First-principles data

NbPd₂ in Immm, no. 71, at 4 GPa
functional: HSE06
computed band gap E_g: 0.00 eV

In₈P₅Sb₃ in Pm, no. 6
functional: PET-OMAD-S (machine-learned potential)
bulk modulus B_0: 53 GPa

CsAg₂RhF₆ in R3̄, no. 148
functional: sX-LDA
computed band gap E_g: 4.27 eV

Na₂InGaTe₄ in I4̄2m, no. 121
functional: PET-OMat-S (machine-learned potential)
bulk modulus B_0: 23 GPa

IrSbP in P21/c, +3% biaxial strain in the (001) plane
functional: HSE06
computed band gap E_g: 1.28 eV

RuPSe in P2₁/c, no. 14, +2.25% biaxial strain in the (001) plane, other dimensions held
functional: LDA
computed band gap E_g: 0.31 eV

WMoNi2 in Pm
functional: r2SCAN
enthalpy of formation: 0.03 eV/atom

Ga4As2BiP in I-4, -0.8% biaxial strain in the (110) plane
functional: HSE12s
computed direct gap E_g,dir: 0.811 eV
E_strained − E_unstrained: 1.464 meV per atom
average in-plane stress (tensile positive): -1.226 GPa

BaSr₇Au₄ in P3m1, no. 156
functional: SevenNet-l3i5 (machine-learned potential)
bulk modulus B_0: 22 GPa

Hf₃Sn in P6₃/mmc, no. 194
functional: PBEsol
volume per atom: 20.9 Å³ per atom

Ca2AuBi in Fm-3m
functional: B3LYP
remark: doubtful: the gap is so narrow that the bands may be crossed or inverted
computed band gap E_g: 0.14 eV

InAl₃N₄ in P3m1, no. 156, at 16 GPa
functional: PET-OMAD-S (machine-learned potential)
volume per atom: 10.8 Å³ per atom